Formula, System, Theory, Remark, "Shortest interfacial O-Si bond, adsorbate O to substrate Si [angstrom]"
"trifluoroacetylacetone (enol) adsorbed on bare NiSi(010), in the setting Pnma, whose b is the shortest axis", "molecular adsorbate, areal density 0.89 nm⁻²", rev-vdW-DF2, "may include a relaxation of the slab itself; the thin slab distorts; the surface is metastable, as it has a lower form", 1.73